Gd at the Y position (Gd<sub>Y</sub>) (site 1 of 2) in YSi<sub>3</sub> (I4/mmm) (1 out of 8) was studied in hybrid DFT (HSE06), where its average DOS within approximately ±0.4 eV of the Fermi level equals 0.298 states/eV per atom, its spin polarisation near the Fermi level equals 0.14 %, its total magnetization of the cell equals 6.984 μ_B and its largest on-site spin moment equals 7.064 μ_B.
Within hybrid DFT (HSE06), CuMgP2O7 (C2/c) is found to have a ΔH<sub>f</sub> of -2.28 eV atom⁻¹.
The (001) surface of KBH<sub>4</sub> (P4<sub>2</sub>/nmc) (16.3-Å-thick slab) was studied in DFT (r2SCAN), where its electron affinity (EA) equals 0.52 eV.
Rh at the vanadium position (Rh<sub>V</sub>) in high-pressure delta-V<sub>2</sub>O<sub>5</sub> (Rh doping level: 12.5%) was studied in DD-r²SCANH, where its calculated energy of the lowest unoccupied state relative to the highest occupied state equals 1.174 eV, its total magnetization of the cell equals 2 μ_B and its largest on-site spin moment equals 0.828 μ_B.
Within SOGGA, La6Zn17GaIn6 (C2) is found to have an average DOS within approximately ±0.4 eV of the Fermi level of 0.446 states/eV per atom.
Within DFT (r2SCAN), a neutral Li interstitial defect (Li<sub>i</sub>) in CsClF<sub>6</sub> (R-3) (supercell size: 24 atoms) is found to have a total magnetization of the cell of 1 μ_B and a largest on-site spin moment of 0.421 μ_B.
Within vdW-DF3-opt1, Zr at the Ta position (Zr<sub>Ta</sub>) (next to 3 Nb and 5 W) in ordered Ta<sub>0.75</sub>Nb<sub>0.25</sub>W<sub>2</sub> (P3m1) (1 out of 12) is found to have an average DOS within approximately ±0.4 eV of the Fermi level of 0.521 states/eV per atom.
MnFe<sub>6</sub>PtNi<sub>2</sub> (P4mm) was studied in SevenNet-0 (machine-learned potential), where its ΔH<sub>f</sub> equals -0.02 eV atom⁻¹.
Y at the Hf position (Y<sub>Hf</sub>) (6-fold site) in Hf<sub>3</sub>Co<sub>4</sub>Ge<sub>2</sub>Si<sub>2</sub> (C2/m) (1 out of 9) was studied in DFT-PBEsol, where its average DOS within approximately ±0.4 eV of the Fermi level equals 0.650 states/eV per atom.
Neutral antisite Al on the Ni sublattice (Al<sub>Ni</sub>) in NiCu<sub>2</sub>Al (I-4m2) (relative to the pure elements, supercell of 32 atoms) was studied in DFT-PBEsol, where its E<sub>f</sub> equals 0.47 eV.
Within hybrid DFT (HSE06), Ge at the O position (Ge<sub>O</sub>) (5-fold site) in YAlO<sub>3</sub> (Pnma) (1 out of 24) (remark: doubtful: a label or description may not fit the structure that was computed) is found to have an average bond length at the dopant site (2 nearest neighbors) of 2.177 Å.
Within DFT-PBEsol, the (11-20) surface of CuAlSe<sub>2</sub> (R3m) (5.9-Å-thick slab) (remark: doubtful: the gap is so narrow that the bands may be crossed or inverted) is found to have a calculated minimum direct band gap of 0.028 eV. As measured, bulk CuAlSe2 (I-42d) has a band gap of 2.7 eV.
Within BEEF-vdW, Zn substituting for Sn in Ti4C2GeSn (P-6m2) (1 in 4) is found to have an average DOS within approximately ±0.4 eV of the Fermi level of 0.432 states/eV per atom.
Within BLYP, NiAs-type AlAs (P6<sub>3</sub>/mmc) (remark: doubtful) is found to have an average DOS within approximately ±0.4 eV of the Fermi level of 0.263 states/eV per atom.
Within DFT (r2SCAN), the (11-20) surface of SrCoAsO<sub>6</sub> (P312) (9.7-Å-thick slab) is found to have an ionisation energy of 7.13 eV.
Within HSE06+D3(BJ), the neutral Cu vacancy (V<sub>Cu</sub>) (9-fold site) in Cu<sub>2</sub>HfSe<sub>3</sub> (P2<sub>1</sub>/m) (supercell size: 24 atoms) is found to have a calculated largest eigenvalue gap in the neighborhood of the Fermi level of 1.197 eV and a calculated energy of the lowest unoccupied state relative to the highest occupied state of 0.000 eV.
Within MACE-MPA-0 (machine-learned potential), the (100) surface of Mg7Sn (I4/mmm) (4.5 Å film) is found to have a surface energy per unit area of 0.64 J m-2.
A free-standing 2D crystal of ordered In<sub>0.5</sub>Ga<sub>0.5</sub>Se (P3m1) (3-layer slab) was studied in rev-vdW-DF2, where its calculated minimum direct band gap equals 0.757 eV.
Within DFT-PBEsol, V<sub>5</sub>Ir (Cmmm) is found to have a cell volume per atom of 13.0 Å³ per atom.
The (001) surface of SrCuBiS<sub>3</sub> (P2<sub>1</sub>/m) (8.4-Å-thick slab) was studied in DFT (r2SCAN), where its electron affinity (EA) equals 2.94 eV.
Within r²SCANh, Al at the B position (Al<sub>B</sub>) in BaB<sub>2</sub>VO<sub>6</sub> (R-3) (1 out of 8) is found to have a calculated energy of the lowest unoccupied state relative to the highest occupied state of 1.757 eV, a total magnetization of the cell of 4 μ_B and a largest on-site spin moment of 0.902 μ_B.
Within DFT-PBEsol, HfZrMo<sub>2</sub>O<sub>10</sub> (P-1) (remark: doubtful: it relaxed to a cell whose proportions differ from the given one's by over 8%) is found to have a longitudinal sound speed in the polycrystalline material of 3.937 km s⁻¹, a v<sub>t</sub> (polycrystal) of 2.248 km s⁻¹ and a θ<sub>D</sub> from the mean sound velocity of 288.4 K.
Cd substituting for Cu (site 1 of 2) in NiCu3O6 (Cmmm) (1 in 9) was studied in r²SCAN+rVV10, where its average DOS within approximately ±0.4 eV of the Fermi level equals 0.344 states/eV per atom, its spin polarisation near the Fermi level equals -14.96 %, its total magnetization of the cell equals 10.08 μ_B and its largest on-site spin moment equals 0.967 μ_B.
Within vdW-DF3-opt2, the (010) surface of Sc2Ni2Si (C2/c) (5.0 Å film) (remark: doubtful: it includes the strain energy of another functional's geometry) is found to have a surface energy per unit area of 1.90 J m-2.